DFT results

In substituting for Ir (InIr) (site 3 of 3) in CoIr2W [No. 38] (1 in every 16 substituted) was studied in DFT (PBEsol) (remark: doubtful), where its net spin magnetisation per cell equals 4.36 μ_B.

A neutral In vacancy defect (VIn) (site 4 of 5) in Ga3In5Se5S3 [No. 156] (48-atom host supercell) was studied in r2SCAN+D3(BJ) (remark: doubtful: the moment doesn't fit the electron count, so bands are partly filled on this k-mesh), where its net spin magnetisation per cell equals 0.875 μ_B and its largest atomic spin magnetic moment equals 0.090 μ_B.

Within DFT (PBEsol), As substituting for Se (AsSe) (next to 1 Cu and 2 Ga) in Ga4InCuSe8 [No. 111] (1 in every 16 substituted) (remark: doubtful) is found to have a net spin magnetisation per cell of 0.322 μ_B and a largest atomic spin magnetic moment of 0.087 μ_B.

Within r2SCAN+D3(BJ)-ATM, Hf substituting for vanadium (Hf_V) in high-pressure delta-V2O5 (dopant: Hf, 25%) is found to have a net spin magnetisation per cell of 1 μ_B and a largest atomic spin magnetic moment of 0.489 μ_B.

Na substituting for In (NaIn) in zinc-blende InAs (1 in every 16 substituted) was studied in r2SCAN meta-GGA (remark: doubtful: the moment doesn't fit the electron count, so bands are partly filled on this k-mesh), where its net spin magnetisation per cell equals 0.889 μ_B and its largest atomic spin magnetic moment equals 0.097 μ_B.

A neutral O vacancy defect (VO) (site 4 of 7) in CuBaP2O7 [No. 2] (44-atom host supercell) was studied in DFT (PBEsol), where its net spin magnetisation per cell equals 4 μ_B and its largest atomic spin magnetic moment equals 0.663 μ_B.

Within r2SCAN+rVV10, Mo substituting for Sn (MoSn) in cubic SnBaO3 (1 in every 7 substituted) is found to have a net spin magnetisation per cell of 1.926 μ_B.

Within DFT (PBEsol), Na substituting for Ta (NaTa) in M-type TaGdO4 [No. 15] (1 in every 4 substituted) is found to have a net spin magnetisation per cell of 24 μ_B and a largest atomic spin magnetic moment of 6.811 μ_B.

Within optPBE-vdW, Zn substituting for As (ZnAs) (site 3 of 4) in AsS2 [No. 4] (1 in every 8 substituted) is found to have a net spin magnetisation per cell of 0.999 μ_B and a largest atomic spin magnetic moment of 0.224 μ_B.

Within DFT (PBEsol), a neutral Li interstitial (Li_i) in OsBaTeO6 [No. 149] (27-atom host supercell) is found to have a net spin magnetisation per cell of 5 μ_B and a largest atomic spin magnetic moment of 1.293 μ_B.

Within r2SCAN+rVV10, a neutral S vacancy defect (VS) (site 1 of 8) in Sn3TiS8 [No. 156] (48-atom host supercell) is found to have a net spin magnetisation per cell of 2 μ_B and a largest atomic spin magnetic moment of 0.542 μ_B.

Within r2SCAN meta-GGA, a neutral Rh-on-Ga antisite in LiRh4GaO8 [F-43m] (56-atom cell) is found to have a net spin magnetisation per cell of 2 μ_B and a largest atomic spin magnetic moment of 1.661 μ_B.

Al substituting for vanadium (Al_V) in palmierite-type V2Sr3O8 (dopant: Al, 12.5%) was studied in r2SCAN meta-GGA, where its net spin magnetisation per cell equals 2 μ_B.

A neutral F interstitial in W6PCl17 [Imm2] (24-atom cell) was studied in HSE06 hybrid DFT, where its net spin magnetisation per cell equals 1 μ_B.

A neutral F interstitial (F_i) in InNaGe2O6 pyroxene (40-atom host supercell) was studied in SCAN+rVV10, where its net spin magnetisation per cell equals 1 μ_B and its largest atomic spin magnetic moment equals 0.687 μ_B.

Within r2SCAN+rVV10, neutral interstitial Ru (Ru_i) in Ru2CaBa3O9 [No. 194] (30-atom host supercell) (remark: not the ground state) is found to have a net spin magnetisation per cell of 8 μ_B and a largest atomic spin magnetic moment of 1.343 μ_B.

Pd substituting for Mg (PdMg) (site 1 of 2) in beta-MoMgO4 (1 in every 4 substituted) was studied in DFT (PBEsol), where its net spin magnetisation per cell equals 2 μ_B and its largest atomic spin magnetic moment equals 1.204 μ_B.

Ti substituting for vanadium (Ti_V) in CoMoV2 [No. 225] (1 in every 16 substituted) was studied in r2SCAN meta-GGA (remark: doubtful), where its net spin magnetisation per cell equals 7.039 μ_B.

A neutral Be interstitial in Be2SeTe [P-4m2] (32-atom cell) was studied in DFT (PBEsol) (remark: doubtful), where its net spin magnetisation per cell equals 0.143 μ_B and its largest atomic spin magnetic moment equals 0.036 μ_B.

Br substituting for Ge (BrGe) in half-Heusler PtTiGe [No. 216] (1 in every 8 substituted) was studied in optB86b-vdW (remark: doubtful: the moment doesn't fit the electron count, so bands are partly filled on this k-mesh), where its net spin magnetisation per cell equals 0.555 μ_B and its largest atomic spin magnetic moment equals 0.064 μ_B.

Within r2SCAN meta-GGA, neutral Nb on the Mg site (NbMg) in GaOsNbMg [No. 216] (32-atom host supercell) (remark: doubtful: the moment doesn't fit the electron count, so bands are partly filled on this k-mesh) is found to have a net spin magnetisation per cell of 1.667 μ_B and a largest atomic spin magnetic moment of 0.715 μ_B.

Within r2SCAN+rVV10, a neutral Se vacancy defect (VSe) (site 7 of 8) in PtSn4S2Se8 [No. 156] (45-atom host supercell) is found to have a net spin magnetisation per cell of 0.000 μ_B and a largest atomic spin magnetic moment of 0.000 μ_B.

Within r2SCAN+rVV10, a neutral Ga vacancy defect (VGa) in GaPOS3 [No. 1] (36-atom host supercell) is found to have a net spin magnetisation per cell of 1 μ_B and a largest atomic spin magnetic moment of 0.327 μ_B.

Ti substituting for Sr (TiSr) in HfSrO3 [No. 62] (1 in every 8 substituted) was studied in MS-B86bl, where its net spin magnetisation per cell equals 2 μ_B and its largest atomic spin magnetic moment equals 1.654 μ_B.